A surface Ni atom (bonded to 4 Si, and to Mg of the adsorbate; level with the adsorbate-free surface's top heavy atom) beside reacted MgCp2 (split into C5H5Mg (on Ni) and C5H5 (on Ni and Si)) on bare Pnma-NiSi(010) (shortest cell edge along b) (surface concentration Γ = 0.89 nm⁻²) was studied in RPBE ΔSCF on r²SCAN+rVV10 geometries (remark: its lab check passed, but had no case like this; the thin slab distorts; the surface is metastable, as it has a lower form; its calibration, in a metal, may not carry over; other products may be lower), where its Ni 2p3/2 binding energy (referenced to the Fermi level, calibrated to one measured line) equals 853.05 eV. A surface Ni atom (bonded to 6 Al and 3 Ni, and to C of the adsorbate; 0.1 Å below the adsorbate-free surface's top heavy atom; one of 2 alike) beside reacted CF (split into C (on Al and Ni) and F (on Al)) on clean NiAl(110) surface (surface concentration Γ = 1.08 nm⁻²) was studied in RPBE ΔSCF on r²SCAN+rVV10 geometries (remark: its lab check passed, but had no case like this; other products may be lower), where its Ni 2p3/2 binding energy (referenced to the Fermi level, calibrated to one measured line) equals 853.05 eV and its Ni 2p3/2 BE shift from the substrate signal equals 0.17 eV.